r²SCAN run on IrWO5 (Amm2), (110) surface, 6.8 Å film finished: work function = 6.7 eV
PBEsol run on MoAl5 (P6322), (10-10) surface, 4.2 Å film finished: work function = 4.4 eV
PBEsol run on TaN (tantalum(III) nitride) (P63/mmc), (10-10) face, 7.5-Å-thick slab finished: work function = 4.4 eV; vs observed: TaN (phase not stated): work function = 4.3 eV (film, approximate, gate metal)
PBEsol run on NaZn2Ga2 (I4/mmm), (100) surface, 4.0 Å film finished: work function = 3.5 eV